Computed values

crystal; space group; case; theory; result; measured
InPtAl5; #123; -; DFT (PBEsol); softest optical mode frequency at q = 0 (negative if unstable) 50.53 cm^-1; -
thortveitite-type Y2Si2O7; -; (001) plane strained biaxially by -1%; r2SCAN meta-GGA; "softest optical mode frequency at q = 0 (negative if unstable) 113.5 cm^-1; mean clamped-ion dielectric constant 3.059; static refractive index n(0) averaged over directions 1.749"; unstrained Y2Si2O7 (phase not stated): refractive index 1.744 (at 589 nm, greatest principal value)
ordered In0.25Ga0.75P0.75Sb0.25; #160; -; MACE-MPA-0 (machine-learned potential); softest optical mode frequency at q = 0 (negative if unstable) 32.98 cm^-1; -
ZrNb2C2; #71; -; MACE-MPA-0 (machine-learned potential); softest optical mode frequency at q = 0 (negative if unstable) 138.7 cm^-1; -
ZrCo3B; Pm-3m; on the lattice of ZrRh3B; MACE-MPA-0 (machine-learned potential); softest optical mode frequency at q = 0 (negative if unstable) 89.71 cm^-1; -
HfTiAg; #129; -; HSE06 hybrid DFT; softest optical mode frequency at q = 0 (negative if unstable) 70.53 cm^-1; -
ZrSi5C6; R3; -; PET-OMAD-S (machine-learned potential); softest optical mode frequency at q = 0 (negative if unstable) 146.9 cm^-1; -
MgO2; #205; -4.5% biaxial strain in (001), no Poisson relaxation; optB88-vdW; softest optical mode frequency at q = 0 (negative if unstable) 210.8 cm^-1; -
CaLa2Ga3; P4/mmm; +2.4% uniaxial strain along [001]; r2SCAN meta-GGA; softest optical mode frequency at q = 0 (negative if unstable) 57.66 cm^-1; -
Cd4Zn3S6Se; #160; at 1 gigapascals; HSE06 hybrid DFT; softest optical mode frequency at q = 0 (negative if unstable) 25.18 cm^-1; -
Ru2Ni4AlGe5; #139; -; PET-OMat-S (machine-learned potential); softest optical mode frequency at q = 0 (negative if unstable) -42.14 cm^-1; -
Mg3Zn2Cu; #65; at the lattice parameters of Mg3Au2Cu; r2SCAN meta-GGA; softest optical mode frequency at q = 0 (negative if unstable) 32.09 cm^-1; -
TaNi2Si2; #139; -; MACE-MPA-0 (machine-learned potential); softest optical mode frequency at q = 0 (negative if unstable) 72.53 cm^-1; -
CaInCl3; #63; -; DFT-LDA; softest optical mode frequency at q = 0 (negative if unstable) 35.22 cm^-1; -
wurtzite-derived Mg2SbN3; #36; uniaxial strain ∥ [001]: -1.6%; r2SCAN meta-GGA; "softest optical mode frequency at q = 0 (negative if unstable) 142.3 cm^-1; isotropic average of the lattice thermal conductivity tensor at 300 K 41.18 W/(m K); direction-averaged lattice contribution to the thermal conductivity at 300 K with every element isotopically pure 42.72 W/(m K)"; -
NiAs-type NbS; #194; -; vdW-DF3-opt1; softest optical mode frequency at q = 0 (negative if unstable) 151.0 cm^-1; -
IrNiSn4; #123; -; HSE06 hybrid DFT; softest optical mode frequency at q = 0 (negative if unstable) 82.97 cm^-1; -
Na2H2S; #15; -; PET-MAD-S 1.6 (machine-learned potential); softest optical mode frequency at q = 0 (negative if unstable) 90.27 cm^-1; -
Rb2GeClBr3; #71; -; r2SCAN meta-GGA; softest optical mode frequency at q = 0 (negative if unstable) -126.5 cm^-1; -
Ge8S3Se4Te; R3m; -; PET-MAD-S 1.6 (machine-learned potential); softest optical mode frequency at q = 0 (negative if unstable) 27.24 cm^-1; -
Mo2W3N5; P-6m2; -; DFT (PBEsol); softest optical mode frequency at q = 0 (negative if unstable) 50.16 cm^-1; -
CrB-type VB; -; -; DFT (PBEsol); softest optical mode frequency at q = 0 (negative if unstable) 291.6 cm^-1; -
Al2WO6; #162; at 7.5 gigapascals; r2SCAN meta-GGA; "softest optical mode frequency at q = 0 (negative if unstable) 274.5 cm^-1; isotropic average of the lattice thermal conductivity tensor at 300 K 31.33 W/(m K); lattice contribution to the thermal conductivity normal to the c axis at 300 K 29.60 W/(m K); lattice thermal conductivity parallel to c (300 K) 34.80 W/(m K); direction-averaged lattice contribution to the thermal conductivity at 300 K with every element isotopically pure 31.76 W/(m K)"; -
Cu2NiSiO4; #10; uniaxial strain ∥ [001]: -1.6%; HSE06 hybrid DFT; softest optical mode frequency at q = 0 (negative if unstable) 106.9 cm^-1; -